The (11-20) surface of LaTlSeTe (R3m) (11.2 Å film) was studied in HSE12s+SOC, where its computed Eg^dir equals 1.770 eV.
Zr substituting for Nb in NbVF6 (Fm-3m) (1 in 4) was studied in DFT-PBEsol (remark: not the ground state), where its substitutional energy equals -3.70 eV.
Within SevenNet-l3i5 (machine-learned potential), CaCoGa4 (Pmma) is found to have a K0 of 70 GPa.
Within DFT-HSE06, a neutral tellurium vacancy (site 1 of 2) in La6Bi2AsTe3 (#2) (36-atom simulation cell) is found to have an electronic density of states near the Fermi level (within about 0.4 eV) of 0.394 states/eV per atom.
Substitutional scandium on the titanium site in TiRu2Ni2Al3 (#8) (sublattice concentration 1/4) was studied in PET-OMAD-S (machine-learned potential), where its substitutional energy equals 0.24 eV.
Within DFT-r2SCAN, a Mn2Fe3Co2(1 1 0) slab (#12) (3.8 Å thick film) is found to have a net spin moment of 3.00 μ_B/atom.
Within AM05, a neutral Bi vacancy in PtBi2Se (R-3m) (28-atom cell) is found to have an electronic density of states near the Fermi level (within about 0.4 eV) of 0.468 states/eV per atom.
Neutral carbon in an interstitial position in Fe13Si3 (#221) (32-atom simulation cell) was studied in DFT-PBEsol, where its electronic density of states near the Fermi level (within about 0.4 eV) equals 0.852 states/eV per atom, its DOS spin polarization near EF equals 12.84 %, its total spin moment per cell equals 44.47 μB and its maximum local spin moment equals 2.533 μB.
Within vdW-DF2, a CuAlF6(11-20) slab (#148) (4.8 Å thick film) is found to have a maximum local spin moment of 0.000 μB.
Within DFT-PBEsol, Ti2CoPd (#65) is found to have a K0 of 182 GPa.
Within DFT-r2SCAN, a Nb6VPd(1 0 0) slab (#139) (9.1 Å thick film) is found to have a γ_surf of 2.23 J m⁻².
A neutral oxygen interstitial in KLi6IrO6 (#166) (28-atom simulation cell) was studied in rev-vdW-DF2, where its electronic density of states near the Fermi level (within about 0.4 eV) equals 0.300 states/eV per atom, its DOS spin polarization near EF equals -58.62 %, its total spin moment per cell equals 4.01 μB and its maximum local spin moment equals 1.237 μB.
Within DFT-PBEsol, a Ti3Au5(1 1 0) slab (#123) (9.6 Å thick film) is found to have a net spin moment of 0.18 μ_B/atom.
Within DFT-r2SCAN, a MnFe3Ni2(1 1 0) slab (#99) (6.0 Å thick film) (remark: doubtful: this method may have relaxed the cell to another structure than the given one) is found to have a work function of 4.52 eV.
Within DFT-r2SCAN, a HfTiNbSi6(1 1 0) slab (#44) (6.9 Å thick film) is found to have an average nearest-neighbour interatomic distance of 2.576 Å, a film thickness (nucleus to nucleus) of 4.673 Å and a separation of the closest pair of atoms of 2.473 Å.
Within DFT-HSE06, substitutional tantalum on the niobium site in Ti2NbMo5 (#139) (sublattice concentration 1/4) is found to have an electronic density of states near the Fermi level (within about 0.4 eV) of 0.856 states/eV per atom.